When lithium yttrium double tungstate in P2/c is calculated with r2SCAN, the bulk modulus is 92 GPa. We ran r2SCAN on YAu2Al3 in C2/m and found that its width of hyperbolic range is 0.00 eV and its mean interband ε2 from 800 to 2500 nm is 42. When caesium peroxide in Immm is calculated with r2SCAN+rVV10, the bulk modulus is 29 GPa. We ran r2SCAN on ordered YIn0.25Al0.75 in P4/mmm and found that its interband ε2 (0.5 eV) is 18, its interband ε2 (0.75 eV) is 15, its interband ε2 (1 eV) is 25, its interband ε2 (1.25 eV) is 33, its interband ε2 (1.5 eV) is 39 and its interband ε2 (2 eV) is 29. We ran r2SCAN+rVV10 on Ta3TeBr4Cl3 in P3m1 and found that its hole mass (in the ab plane) is 9.6 m_e and its hole mass (along c) is 7.9 m_e. We ran r2SCAN on Sr2PdZn3 in Pmm2 and found that its volume is 25 Å³/atom. When AgBi in P63/mmc is calculated with r2SCAN+rVV10, the formation energy is 0.1 eV/atom. We ran r2SCAN+rVV10 on C8H6O6Pb in P-1 and found that its elastic constant (C24) is -11.6 GPa, its elastic constant (C25) is 2.2 GPa, its elastic constant (C26) is -5.3 GPa, its elastic constant (C34) is -12.3 GPa, its elastic constant (C35) is -7.2 GPa and its elastic constant (C36) is -0.9 GPa. We ran HSE06 on Rb3La2YS6 in C2/m and found that its computed least direct gap is 3.61 eV and its computed band gap with spin-orbit coupling is 3.36 eV. When BiMn(AsO4)2 in I-4m2 is calculated with r2SCAN+U, the electrons per atom (filled shells, Bi 6s) is 1.6, the band centre from the Fermi level (filled shells, Bi 6s) is -8.09 eV, the electrons per atom (filled shells, Bi 6p) is 1.1, the band centre from the Fermi level (filled shells, Bi 6p) is -4.88 eV, the electrons per atom (filled shells, Mn 3d) is 5.1 and the band centre from the Fermi level (filled shells, Mn 3d) is -2.03 eV. We ran r2SCAN on K2La4Cu4S9 in C2/m and found that its mean Bader charge (K) is 0.84 e, its mean Bader charge (La) is 1.87 e, its mean Bader charge (Cu) is 0.44 e and its mean Bader charge (S) is -1.21 e. We ran r2SCAN+rVV10 on In2SiF6 in Fmmm and found that its bulk over shear modulus is 2.58, its longitudinal sound speed is 2.61 km/s, its transverse sound speed is 1.32 km/s, its mean sound speed is 1.48 km/s, its Debye temperature is 176 K and its minimum lattice thermal conductivity is 0.46 W/(m K). When HgCl2·H2O in Cmc21 is calculated with r2SCAN+rVV10, the distance to the next valence band is 0.18 eV. We ran r2SCAN on HfNb8 in C2/m and found that its bulk modulus is 163 GPa. We ran HSE06 on RbCO in I4/mmm and found that its computed band gap is 3.5 eV. We ran r2SCAN on B2 MnZn and found that its interband ε2 (3 eV) is 9.1 and its interband ε2 (5 eV) is 14.